Computed values

[PBEsol on rescaled r²SCAN geometries] VSi2 in P6222, interstitial N, under 1 bar each of NH3 and H2, if no compound forms (remark: not checked against measurements): common logarithm of the equilibrium N-to-host atom ratio in solid solution at 100 °C = -33.2, common logarithm of the equilibrium N-to-host atom ratio in solid solution at 400 °C = -18.0, common logarithm of the equilibrium N-to-host atom ratio in solid solution at 800 °C = -10.7
[LDA] polar Pca2₁ ZrO2 containing La on 6.25% of cation sites together with compensating O-site vacancies on 1.56% of O sites, in-plane lattice fixed to the polar phase's (001) plane at +2% biaxial strain, most stable orientation of this phase, one Zr30La2O63 special quasirandom structure (remark: not checked against measurements): smallest pseudocubic lattice constant = 4.977 angstrom, intermediate edge length of the pseudocubic cell = 5.142 angstrom, longest pseudocubic lattice constant = 5.344 angstrom
[r²SCAN on r²SCAN+rVV10 geometries] non-crystalline Y2Si2O7, reaction Y-O + NH3 → Y-NH2 + H-O of one molecule with one Y-O bond, at one representative 2.3 Å Y–O bond, attacked Y coordinated by 7 O, leaving O by 4 Y at 98°, 105° and 125° to that bond (remark: not checked against measurements; a learned potential made the glass; other bonds change too; the search is unsure in glasses with a metal): energy of the pre-reaction complex relative to the gas-phase molecule and the bare glass = -0.06 eV
[LC-ωPBE-D3(BJ)/SMD//B3LYP-D4] aqueous-phase scission of the tungsten–oxygen bond in WO2(OH)-OWO2OH (a molecular model for WO3) by the HF2⁻ ion, 2 additional explicit water molecules, 1 M etchant, pathway in which the metal first binds the incoming group (remark: this method missed its lab check; no saddle was found, so a constrained structure stands in for it; includes the metal's uptake of water; the metal may hold too few waters; forms with a further bridge, which can be much lower, were left out): Gibbs free energy of TS3 (W-O bond cleavage) relative to the separated reactants at 25 °C = -56.5 kJ mol⁻¹
[RPBE//rev-vdW-DF2] dissociation of adsorbed cyclo[CH(SiH)CHCHCHCH] into adsorbed cyclo[CH(Si)CHCHCHCH] and adsorbed H on the Si-terminated (210) surface of HfSi (cell axes ordered b < c < a) (remark: not checked against measurements): reaction energy relative to isolated adsorbed species, without coadsorbate interactions = 0.40 eV
[PBEsol] (0001)-oriented β-Si3N4 with 6.0 OH and 6.0 NH surface species per nm², band of the N-H stretch of hydrogen-bonded NH bonded to two Si (2 modes per cell) at the reacting site before the step O-H* + HfCl4 → O-HfCl3* + HCl, cell covering 1.5 square nanometres (remark: such values missed their lab check in r2SCAN+rVV10): intensity-weighted centroid of the harmonic frequencies = 3219 1/cm
[r²SCAN+rVV10//rev-vdW-DF2] reaction Si3H8* → SiH3SiH2* + SiH3* on Si-terminated C54-TiSi2(111) precovered with 3.9 (Cp) per nm², 1.82 nm² of surface per periodic cell (remark: the same calculation in rev-vdW-DF2 missed its lab check on clean surfaces' barriers; it may split as it lands; the layer has a lower arrangement that the search missed; the saddle has no imaginary mode on a rigid slab; the layer rearranges into a higher form than its reference, and a lower one may exist; DFT didn't follow the whole path): activation barrier relative to the adsorbed reactant = 2.52 eV
[r²SCAN on HSE06 geometries] diamond-cubic Ge in Fd-3m, C on Ge's site next to a vacancy of Ge, at the measured lattice, charge -1, spin 1/2, about Cs symmetry, nucleus: Ge with 4 Ge at 2.44 to 2.46 Å, 5.8 Å from the atom with the most spin, mean of 2 alike (remark: sensitive to the k-mesh): Voronoi spin population of the atom = 0.016 electrons